Computed values

Crystal, Symmetry, Method, Remark, Formation enthalpy [eV/atom]
SnC (tin monocarbide), Fm3̄m, r2SCAN, doubtful: it includes the strain energy of another functional's geometry, 1.22
Hf₂Sn₂PtS₁₀, P3m1, SCAN, doubtful: it includes the strain energy of another functional's geometry, -1.02